DFT results

With MACE-MPA-0 (machine-learned potential), we obtain for tetragonal PbZn2AuCa (space group I4mm, no. 107) a Hill shear modulus of 10.29 GPa, a VRH-averaged elastic modulus E of 28.38 GPa, an elastic tensor component C11 of 43.22 GPa, an elastic tensor component C12 of 34.72 GPa, an elastic tensor component C13 of 35.49 GPa and an elastic tensor component C33 of 58.30 GPa.